Computed values

- aqueous cleavage of the Si-O bond of Si(OH)3-OB(OH)3⁻ (a cluster model of borosilicate glass) by HF with H3PO4, 3 further explicit waters, etchant at 1 mol/L, its parts already together, an alternative to the lowest path found, associative path: ωB97M-V/C-PCM//B3LYP-D4 (remark: this method missed its lab check) Gibbs energy barrier at 25 °C (largest rise from the reactants or any minimum reached first) 60.8 kJ/mol
- InGaZnO4 in non-crystalline form, one Ar atom, at one cell's lowest site, centred 2.29 Å from the nearest atom of the undisturbed glass, closest contact Ar to Zn 2.83 Å: rev-vdW-DF2 on r2SCAN+rVV10 geometries (remark: not checked against measurements; a learned potential made the glass; bonds of the glass change) solution energy (from the free gas, negative if bound) 0.60 eV
- amorphous InGaZnO_x (In/Ga/Zn molar ratio 2/1/2), Zn atom (bonded to 4 O; 3.89 Å from the defect) at an O vacancy holding one H (charge +1; as H on metal; the missing O was bonded to 2 In and 1 Zn; nearest metals In at 2.1 Å, Zn at 2.5 Å, Zn at 2.6 Å, In at 2.7 Å and Zn at 3.2 Å): r2SCAN (remark: not checked against measurements; a learned potential made the glass; without the cell's charged background, about 0.2 eV higher per unit of positive charge; with the core hole its sign may differ) initial-state Zn 1s binding-energy shift (relative to its element's mean in the defect-free film) -0.27 eV, initial-state Zn 1s binding-energy shift (relative to the same atom without the defect) -0.28 eV
- AlN (aluminium nitride), vanadium at the Al position, in its lowest form at each charge: r2SCAN (remark: not checked against measurements) relaxation volume (charge 0) 3.5 Å³, slope of the formation energy with tensile biaxial strain in the (001) plane (charge 0) -100 meV/%, slope of the formation energy with tensile strain under uniaxial stress along [100] (charge 0) -36 meV/%
- amorphous InGaZnO_x (In/Ga/Zn molar ratio 1/1/2), O atom (bonded to 2 Ga and 2 Zn at 1.87 to 2.29 Å), defect-free, quenched sample 8: LAK on r2SCAN geometries (remark: such values missed their lab check; a learned potential made the glass) quadrupole coupling C_Q of ¹⁷O 3.66 MHz
- reaction Si2H6* + Cl* → SiH3SiH2* + HCl* on the Si/Ti-terminated Ti5Si3(0001) surface: rev-vdW-DF2 (remark: this method missed its lab check; the program warned about an electronic state; a much lower path may exist) activation barrier from the separately adsorbed reactants 3.21 eV
- monoclinic zirconium oxide in P21/c, Ca at the Zr position, charge -1, spin 1/2, about C1 symmetry, nucleus: Zr with 7 O at 2.05 to 2.24 Å, 2.22 Å from the atom with the most spin: DD-PBE0 on HSE06 geometries (remark: this charge is never the stable one; the isotropic part lacks core polarization) axial ⁹¹Zr hyperfine coupling b (A∥ = a + 2b) 0.51 MHz
- HfZrO4 in Pc, Sr on Hf's site next to interstitial H, an ordered alloy, in its lowest form at each charge: r2SCAN (remark: not checked against measurements) lowest principal value of the elastic dipole (positive if it expands the crystal) (charge -3, Fermi level at the valence band top) 13.5 eV, middle principal value of the elastic dipole (positive if it expands the crystal) (charge -3, Fermi level at the valence band top) 22.0 eV, highest principal value of the elastic dipole (positive if it expands the crystal) (charge -3, Fermi level at the valence band top) 35.4 eV
- the gas-phase addition Mo((CH3)3CN)2Cl2 + SiH2Cl2 → Mo(SiH2ClNC(CH3)3)((CH3)3CN)Cl3: ωB97X-D3(BJ) Hirshfeld charge on the Mo in the product 0.72 e, Hirshfeld charge on the Si in the product 0.37 e
- gaseous GeBr2I2, name: dibromodiiodogermane: binary-encounter-Bethe (BEB) theory on Hartree-Fock orbitals with an ωB97M-V threshold (remark: this method missed its lab check) peak total electron-impact ionization cross section 20.4 Å²
- zinc-blende CdTe in F-43m, Ag on Cd's site next to P on Te's site, charge -1, C3v symmetry, local vibrational mode: the 2nd highest of 2: RPBE at r2SCAN's lattice harmonic wavenumber (64-site cell, one k-point) 256 cm-1
- gaseous Cr(CO)5, name: pentacarbonylchromium: ωB97M-V//ωB97X-D3(BJ) adiabatic electron affinity 1.89 eV